DFT results

MS2 gives the (110) zinc blende Sn₀.₅Ge₀.₅ surface (10.8 Å film, hydrogen-capped) a calculated minimum direct band gap of 0.841 eV.
RPBE predicts that 2H-aluminum nitride has a calculated band-gap energy of 4.38 eV. Experiment gives it a band gap of 6.2 eV (adamantine, 300 K).
LDA gives ordered GeS₀.₅Te₀.₅ (space group Pm, monoclinic) (remark: doubtful: the k-points may have missed a band edge, or a crossing of bands) a calculated electronic gap between occupied and empty levels of 0.142 eV.
PBEsol predicts that a nitrogen-for-carbon substitution (N_C) in B3 titanium monocarbide (25% N) has an a of 4.644 Å, an average of the 4 shortest interatomic distances from the doping site of 1.986 Å and a change in cell volume per atom of -2.564 %.
PET-OMat-S (machine-learned potential) gives potassium phosphide (space group P6₃/mmc, hexagonal) an atomic volume of 36.3 A^3/atom.
HSE06@PBE gives a two-dimensional (2D) nanosheet of ordered InSe₀.₅S₀.₅ (space group P6₃mc, hexagonal) (3 layers) (remark: doubtful) an E_vac − E_CBM of 4.32 eV.
HSE06@PBE predicts that the (001) magnesium metasilicate surface (space group Pnma, orthorhombic) (9.7 Å film) has a calculated minimum direct band gap of 5.210 eV. When bulk MgSiO3 (enstatite, Pbca) is measured, the band gap is 8.8 eV (300 K, normal-incidence specular reflectance).
PBE predicts that Sr4ZrSn3O12 (space group P4/m) has a crystal density of 5.946 g cm⁻³, a mean NN distance of 2.183 Å, an a of 5.762 Å, a unit-cell edge length c of 8.327 Å, an average distance between Sn and its 6 nearest neighbours of 2.081 Å and an average distance between Zr and its 6 nearest neighbours of 2.092 Å.
PBEsol predicts that a tin-for-antimony substitution (Sn_Sb) in half-Heusler yttrium platinum antimonide (1 in 8) (remark: doubtful: it includes the strain energy of another functional's geometry) has a ΔE_sub of 0.40 eV.
PBEsol gives the (110) AlNi₂Mn surface (space group Fm3̄m, cubic) (8.1 Å film) a mean NN distance of 2.426 Å, a slab thickness between the outermost nuclei of 6.176 Å and a minimum nearest-neighbour distance of 2.367 Å.
PBE gives the (11-20) surface of In2Ga2AlSb5 (space group R3m) (9.0 Å film) a calculated minimum direct band gap of 0.852 eV.
PBE gives NaKTe (space group F4̄3m, cubic) a highest phonon frequency at q = 0 for the cell used in the calculation of 160.4 cm^-1 and a ΔE_mix vs. Fm3̄m K₂Te and Fm3̄m Na₂Te of 40.78 meV atom⁻¹.
r2SCAN predicts that a neutral vacancy on the chlorine sublattice (V_Cl) in KO₃Cl phase II (45-atom cell) has a total spin magnetic moment of the cell of 1 Bohr magnetons and a maximum local spin moment of 0.299 Bohr magnetons.
LDA gives a two-dimensional (2D) nanosheet of delta-gallium(II) selenide (1 layer) a me* of 0.15 m₀.
HSE06@PBE gives the (110) surface of BN (space group F-43m) (11.5 Å film) an E_vac − E_CBM of 3.61 eV. As measured, BN (cubic, F-43m) has an electron affinity of -0.3 eV.
HSE06@PBE gives Bi₂Sb₂Se₃S₃ (space group Pm, monoclinic) a calculated band-gap energy of 0.47 eV.
PBE gives the (101̄0) dhcp aluminum surface (space group P6₃/mmc, hexagonal) (9.9 Å film) a mean NN distance of 2.823 Å, a slab thickness between the outermost nuclei of 8.901 Å and a minimum nearest-neighbour distance of 2.796 Å.
PW91 gives the (010) surface of Pt2Mo-type VNi2 (space group Immm) (8.8 Å film) a D(E) averaged from about 0.2 eV below to about 0.2 eV above EF of 1.249 states/eV per atom.
PBE+D3(BJ) predicts that a two-dimensional (2D) nanosheet of 4H-niobium diselenide (space group P6̄m2, hexagonal) (5 layers) has a cleavage energy of 0.65 J/m2.
r2SCAN predicts that In₂Sn₂Au (space group C2, monoclinic) has an a of 6.533 Å, a cell parameter along the b axis of 11.97 Å and a unit-cell edge length c of 6.420 Å.
PET-OMAD-S (machine-learned potential) predicts that the (112̄0) ordered Ga₀.₂Al₀.₈P surface (space group R3m, rhombohedral) (7.8 Å film) has a surface formation energy of 0.99 J/m2.
PBE+D3(BJ) predicts that ordered Hf₀.₇₅Zr₀.₂₅S₂ (space group C2/m, monoclinic) has an a of 13.08 Å, a cell parameter along the b axis of 3.614 Å, a unit-cell edge length c of 12.51 Å, a crystal density of 5.643 g cm⁻³, a mean NN distance of 2.542 Å and a cell angle beta (conventional cell) of 118.5 degrees.
PBEsol gives B3 beryllium selenide an a of 5.135 Å. In experiments on BeSe (F-43m), a = 5.13 Å (sphalerite).
PBE predicts that a neutral vacancy on the indium sublattice (V_In) (site 1 of 3) in GaIn₃Sc₃N₇ (space group Cm, monoclinic) (42-atom cell) (remark: doubtful: the moment doesn't fit the electron count, so bands are partly filled on this k-mesh) has a total spin magnetic moment of the cell of 2 Bohr magnetons and a maximum local spin moment of 0.125 Bohr magnetons.